CH$_3$OH* → CH$_3$O* + H* on Ru(0001) with 2.9 trimethylenemethane units per nm² preadsorbed, 1.02 nm² cell, tmm: trimethylenemethane / harmonic transition-state theory on RPBE//rev-vdW-DF2 / log10 of the rate constant of the forward reaction in s⁻¹ at 200 °C -5.9 / log10 of the rate constant of the forward reaction in s⁻¹ at 300 °C -3.0 / log10 of the rate constant of the forward reaction in s⁻¹ at 400 °C -1.0 / log10(k$_{rev}$/s⁻¹) at 300 °C, per site at unit coverages 3.2 / log10 of the unblocked reaction probability per gas-surface encounter at 300 °C (no blocking by the layer) -18.6
the reaction SiH2I2* → SiH2I* + I* on Si-terminated NiSi2(111) precovered with 8.7 Cl per nm², 1.15 nm² cell / harmonic transition-state theory on rev-vdW-DF2 (remark: this method missed its lab check on clean surfaces' barriers; the surface itself rearranges; the barrier may be too high, as the path starts above the reactants' lowest state; the layer rearranges into a higher form than its reference, and a lower one may exist) / log10 of the rate constant of the forward reaction in s⁻¹ at 200 °C -14.0 / log10 of the rate constant of the forward reaction in s⁻¹ at 300 °C -9.6 / log10 of the rate constant of the forward reaction in s⁻¹ at 400 °C -6.4
ScI$_3$* + H* → ScI$_2$* + HI* step on the (111) surface of Al$_3$Sc, Al/Sc-terminated and precovered with 10.3 H per nm², supercell area of 1.16 nm² / harmonic transition-state theory on r2SCAN+rVV10//rev-vdW-DF2 (remark: the same calculation in rev-vdW-DF2 missed its lab check on clean surfaces' barriers; the path's real top is probably higher; only an estimate, as no saddle converged; may be too fast, as any rise to the separated fragments isn't counted) / log10 of the forward reaction rate per site in s⁻¹ at unit coverages and 200 °C -12.5 / log10 of the forward reaction rate per site in s⁻¹ at unit coverages and 300 °C -7.8 / log10 of the forward reaction rate per site in s⁻¹ at unit coverages and 400 °C -4.4
reaction Al(CH$_3$CH(CH$_2$)CH$_3$)2I* → Al(CH$_3$CH(CH$_2$)CH$_3$)2* + I* on Al-terminated D023-ZrAl$_3$(110) / harmonic transition-state theory on RPBE//rev-vdW-DF2 / log10 of the rate constant of the forward reaction in s⁻¹ at 200 °C 12.8 / log10 of the rate constant of the forward reaction in s⁻¹ at 300 °C 13.0 / log10 of the rate constant of the forward reaction in s⁻¹ at 400 °C 13.1 / log10(k$_{rev}$/s⁻¹) at 300 °C, per site at unit coverages 9.2 / log₁₀ of the surface reaction probability per collision from the gas phase at 300 °C -4.3
(CH$_3$)$_3$CNH$_2$* → (CH$_3$)$_3$CNH* + H* on Mo(110) precovered with 10.7 O/nm², supercell area of 1.12 nm² / harmonic transition-state theory on optB88-vdW//rev-vdW-DF2 (remark: the same calculation in rev-vdW-DF2 missed its lab check on clean surfaces' barriers; the layer has a lower arrangement that the search missed; the barrier may be too high, as the path starts above the reactants' lowest state; the layer rearranges into a higher form than its reference, and a lower one may exist; may be too fast, as any rise to the separated fragments isn't counted) / log10 of the rate constant of the forward reaction in s⁻¹ at 200 °C -0.5 / log10 of the rate constant of the forward reaction in s⁻¹ at 300 °C 1.8 / log10 of the rate constant of the forward reaction in s⁻¹ at 400 °C 3.5
surface step Mo(PF$_3$)$_5$* → Mo(PF$_3$)$_4$* + PF$_3$* on molybdenum/silicon-terminated tetragonal MoSi$_2$(110) / harmonic transition-state theory on rev-vdW-DF2 (remark: this method missed its lab check on barriers; only an estimate, as no saddle converged) / log10 of the rate constant of the forward reaction in s⁻¹ at 200 °C 11.7 / log10 of the rate constant of the forward reaction in s⁻¹ at 300 °C 11.8 / log10 of the rate constant of the forward reaction in s⁻¹ at 400 °C 11.9 / log10(k$_{rev}$/s⁻¹) at 300 °C, per site at unit coverages -7.8
elementary step cyclo[C(CH$_2$CH$_3$)(SiCl)CHCHCHCH]* → cyclo[C(CH$_2$CH$_3$)(Si)CHCHCHCH]* + Cl* on the Co/Si-terminated CoSi$_2$(110) surface / harmonic transition-state theory on r2SCAN+rVV10//rev-vdW-DF2 (remark: the same calculation in rev-vdW-DF2 missed its lab check on barriers) / log10 of the rate constant of the forward reaction in s⁻¹ at 200 °C 7.4 / log10 of the rate constant of the forward reaction in s⁻¹ at 300 °C 8.5 / log10 of the rate constant of the forward reaction in s⁻¹ at 400 °C 9.3 / log10(k$_{rev}$/s⁻¹) at 300 °C, per site at unit coverages 7.1
the reaction RhO(CH2CHCH2)* → RhO* + CH2CHCH2* on Rh(100) / harmonic transition-state theory on r2SCAN+rVV10//rev-vdW-DF2 (remark: the same calculation in rev-vdW-DF2 missed its lab check on barriers) / log10 of the rate constant of the forward reaction in s⁻¹ at 200 °C 9.7 / log10 of the rate constant of the forward reaction in s⁻¹ at 300 °C 10.3 / log10 of the rate constant of the forward reaction in s⁻¹ at 400 °C 10.8 / log10(k$_{rev}$/s⁻¹) at 300 °C, per site at unit coverages 9.9
reaction Ti(N(CH3)2)2Cl2* → Ti(CH3NCH2)(N(CH3)2)Cl2* + H* on Si-terminated C54-TiSi2(111) precovered with 13.9 H per nm², supercell area of 1.36 nm² / harmonic transition-state theory on RPBE//rev-vdW-DF2 (remark: the surface itself rearranges; may include a further rebuilding of the surface; may be too fast, as any rise to the separated fragments isn't counted; the reactant is unbound in this method, so this means little) / log10 of the rate constant of the forward reaction in s⁻¹ at 200 °C -2.6 / log10 of the rate constant of the forward reaction in s⁻¹ at 300 °C 0.1 / log10 of the rate constant of the forward reaction in s⁻¹ at 400 °C 2.0
splitting of adsorbed cod into adsorbed cyclo[CH$_2$CH$_2$CHCHCH$_2$CHCHCH] and adsorbed H on Ir(100), cod: 1,5-cyclooctadiene / harmonic transition-state theory on rev-vdW-DF2 (remark: this method missed its lab check on barriers) / log10 of the rate constant of the forward reaction in s⁻¹ at 200 °C 9.4 / log10 of the rate constant of the forward reaction in s⁻¹ at 300 °C 9.9 / log10 of the rate constant of the forward reaction in s⁻¹ at 400 °C 10.4 / log10(k$_{rev}$/s⁻¹) at 300 °C, per site at unit coverages 3.2 / log₁₀ of the surface reaction probability per collision from the gas phase at 300 °C 0.0
Ni(CH$_2$CHCH$_2$)$_2$* → Ni(CH$_2$CHCH$_2$)* + CH$_2$CHCH$_2$* over NiSi(111) terminated by Ni and Si, N(CH$_3$)$_2$ precoverage 2.6 nm⁻², supercell area of 1.16 nm² / harmonic transition-state theory on optB88-vdW//rev-vdW-DF2 (remark: the same calculation in rev-vdW-DF2 missed its lab check on clean surfaces' barriers; the layer rearranges into a higher form than its reference, and a lower one may exist; no saddle was found on the path; may be too fast, as any rise to the separated fragments isn't counted) / log10 of the rate constant of the forward reaction in s⁻¹ at 200 °C 8.4 / log10 of the rate constant of the forward reaction in s⁻¹ at 300 °C 9.2 / log10 of the rate constant of the forward reaction in s⁻¹ at 400 °C 9.7
the reaction CH3CCHC* → CH2CCHC* + H* on Si-terminated HfSi(210) (axes b < c < a) / harmonic transition-state theory on optB88-vdW//rev-vdW-DF2 (remark: the same calculation in rev-vdW-DF2 missed its lab check on barriers) / log10 of the rate constant of the forward reaction in s⁻¹ at 200 °C 4.5 / log10 of the rate constant of the forward reaction in s⁻¹ at 300 °C 6.0 / log10 of the rate constant of the forward reaction in s⁻¹ at 400 °C 7.1 / log10(k$_{rev}$/s⁻¹) at 300 °C, per site at unit coverages 7.9
Ta(CH$_3$)$_3$Cl$_2$* → Ta(CH$_3$)$_2$Cl$_2$* + CH$_3$* on Ta-precovered, Si-terminated TaSi$_2$(10$\bar{1}$2) (17.7 Ta/nm²), supercell area of 1.53 nm² / harmonic transition-state theory on r2SCAN+rVV10//rev-vdW-DF2 (remark: the same calculation in rev-vdW-DF2 missed its lab check on clean surfaces' barriers; the surface itself rearranges; it may split as it lands; the layer has a lower arrangement that the search missed; the saddle is mainly another motion than the bond's breaking; may be too fast, as any rise to the separated fragments isn't counted) / log10 of the rate constant of the forward reaction in s⁻¹ at 200 °C 9.4 / log10 of the rate constant of the forward reaction in s⁻¹ at 300 °C 10.1 / log10 of the rate constant of the forward reaction in s⁻¹ at 400 °C 10.7
reaction Ti(CH3)Cl3* → TiCl3* + CH3* on Al-terminated γ-TiAl(110) precovered with 8.8 H per nm², supercell area of 1.37 nm² / harmonic transition-state theory on r2SCAN+rVV10//rev-vdW-DF2 (remark: the same calculation in rev-vdW-DF2 missed its lab check on clean surfaces' barriers; the energy of spin polarization is rev-vdW-DF2's; the slab's lower magnetic state isn't used; may be too fast, as any rise to the separated fragments isn't counted) / log10 of the rate constant of the forward reaction in s⁻¹ at 200 °C 4.2 / log10 of the rate constant of the forward reaction in s⁻¹ at 300 °C 5.9 / log10 of the rate constant of the forward reaction in s⁻¹ at 400 °C 7.1 / log10 of the unblocked reaction probability per gas-surface encounter at 300 °C (no blocking by the layer) 0.0
O-transfer step from adsorbed CFO to the Pt(111) surface, CFO* → CF* + O* / harmonic transition-state theory on RPBE//rev-vdW-DF2 / log10 of the rate constant of the forward reaction in s⁻¹ at 200 °C -15.9 / log10 of the rate constant of the forward reaction in s⁻¹ at 300 °C -11.1 / log10 of the rate constant of the forward reaction in s⁻¹ at 400 °C -7.7 / log10(k$_{rev}$/s⁻¹) at 300 °C, per site at unit coverages -2.4
the reaction CC(O)CC(CF2)O* → CCCC(CF2)O* + O* on Al/Cu-terminated η2-CuAl(001) (axes b < c < a) / harmonic transition-state theory on rev-vdW-DF2 (remark: this method missed its lab check on barriers; the surface itself rearranges) / log10 of the rate constant of the forward reaction in s⁻¹ at 200 °C 2.2 / log10 of the rate constant of the forward reaction in s⁻¹ at 300 °C 4.2 / log10 of the rate constant of the forward reaction in s⁻¹ at 400 °C 5.6 / log10(k$_{rev}$/s⁻¹) at 300 °C, per site at unit coverages -3.2